First-principles data

| Compound | Case | Theory | Remark | Bader charge of the Hf atom [e] | Total Bader charge of the ligands [e] | Outward displacement of the Hf atom [Å] | Length of the Hf atom's shortest bond to the surface [Å] | Number of the Hf atom's remaining bonds to the surface |
|---|---|---|---|---|---|---|---|---|
| fluorinated monoclinic HfO2(-111), with 18.3 F per nm² | top Hf atom (originally bonded to already come out onto the surface, 6.3 Å from its site, and has 6 F) carrying 2 dmae (the surface has 2 F fewer; dmae = 2-dimethylaminoethoxide), in a rebuilt form of the surface, 1.31 nm² cell | r²SCAN+rVV10 | includes a rearrangement of the surface; the surface has many rebuilt forms, and lower ones may exist; the surface is metastable, as it has a lower form | 2.73 | -1.02 | -0.01 | 2.13 | 2 |